[HSE06 hybrid DFT] monoclinic BiNSr2Zn (space group P2_1/m), point defect Si_Bi, sublattice concentration 1/6: computed largest energy gap near the Fermi level = 0.415 eV, computed HOMO-LUMO gap = 0.000 eV
[HLE16] rhombohedral Ba3O9Sc4 (space group R-3m), point defect Mn_Sc (site 2 of 2), sublattice concentration 1/12 (remark: doubtful): computed largest energy gap near the Fermi level = 2.312 eV
[B1WC] monoclinic Mo3Se7TeW (space group Pm), point defect W_Mo⁰ (next to 6 Se), periodic cell with 24 atoms: computed largest energy gap near the Fermi level = 1.599 eV, computed HOMO-LUMO gap = 1.599 eV
[B1WC] rhombohedral AgF6Na (space group R-3): computed largest energy gap near the Fermi level = 3.281 eV, computed HOMO-LUMO gap = 3.281 eV
[DD-r²SCANH] rhombohedral AlCdSbSe (space group R3m), point defect Ga_Al, 25% Ga doping (remark: doubtful: differences from other cells or methods may come from unequal k-meshes, smearings or other settings): computed largest energy gap near the Fermi level = 1.410 eV, computed HOMO-LUMO gap = 1.410 eV
[RS-DDH] perovskite YGaO3 (space group Pnma), La substituting for Y, 1 in 8: computed largest energy gap near the Fermi level = 6.354 eV, computed HOMO-LUMO gap = 6.354 eV
[SCAN0] monoclinic HO2RbS (space group C2/m): computed largest energy gap near the Fermi level = 5.811 eV, computed HOMO-LUMO gap = 5.811 eV
[HSE06 hybrid DFT] stannite Cu2ZnGeS4 (space group I-42m), Ir substituting for Cu, 1 in 8 (remark: doubtful: a hybrid seldom loses a moment, so this one has probably kept a false state from its start): computed largest energy gap near the Fermi level = 0.622 eV, computed HOMO-LUMO gap = 0.000 eV, net magnetic moment of the simulation cell (spin only) = 0.000 Bohr magnetons, largest local magnetic moment (spin contribution) = 0.001 Bohr magnetons [measured: undoped Cu2ZnGeS4 (stannite, I-42m): band gap = 2.25 eV (300 K, direct)]